DFT results

| Crystal | Space group | System | measured | Method | Remark | Result |
|---|---|---|---|---|---|---|
| BaSrAg<sub>4</sub>O<sub>4</sub> | I-4m2, no. 119 | - | - | MACE-MPA-0 (machine-learned potential) | - | formation energy per atom -1.2 eV/atom |
| Sn<sub>2</sub>SeTe(11-20) slab | R-3m, no. 166 | 8.6 Å film | - | PBEsol | - | surface energy σ 0.3 J m-2 |
| La4BiSb | I4mm | (100) surface, 9.4 Å film | - | PBE | - | surface energy σ 0.8 J m-2 |
| A7 Sb | - | neutral Sb vacancy, 32-atom cell, from the pure elements | Sb (rhombohedral, R-3m): vacancy formation energy = 1.4 eV | PBE | doubtful: it includes the strain energy of another functional's geometry | E<sub>f</sub> 1.0 eV |
| D022 TiAl<sub>3</sub>(100) slab | - | 9.5 Å film | - | PBEsol | - | E<sub>vac</sub> − E<sub>F</sub> 4.4 eV |
| KMgSb(100) slab | P4/nmm, no. 129 | 4.8 Å film | - | vdW-DF-cx | doubtful: it includes the strain energy of another functional's geometry | surface energy σ 0.5 J m-2 |
| delta-Ni<sub>2</sub>Si(100) slab | - | 7.4 Å film | - | revPBE | - | density of states within about 0.2 eV of the Fermi energy 0.653 states/eV per atom |
| CoNiAl<sub>2</sub>(110) slab | P4/mmm, no. 123 | 4.1 Å film | - | PBE | - | E<sub>vac</sub> − E<sub>F</sub> 4.8 eV |
| W<sub>2</sub>SSe<sub>3</sub> | P3m1, no. 156 | - | - | LDA | - | computed largest gap near E<sub>F</sub> 0.855 eV; computed HOMO-LUMO energy gap ΔE<sub>HL</sub> 0.855 eV |
| NiTeSe(11-20) slab | P3m1, no. 156 | 7.4 Å film | - | LDA | - | E<sub>vac</sub> − E<sub>F</sub> 4.9 eV |
| GaSBr | - | As substituting for S in a sheet, 12.5% As | - | TPSS | doubtful | total spin moment m<sub>s</sub> of the cell 0.111 μ_B; highest spin magnetic moment among all atomic sites 0.021 μ_B |
| MoP(11-20) slab | P-6m2, no. 187 | 8.1 Å film | - | PBE | - | E<sub>vac</sub> − E<sub>F</sub> 4.5 eV |